Simulation summary

r2SCAN+rVV10 run on Sr2Sb2S5 in P21/c finished: electron effective mass along b = 0.19 m0, electron effective mass along a direction 5° from [100] = 4.0 m0, electron effective mass m_e* at 5° from the (001) normal = 15 m0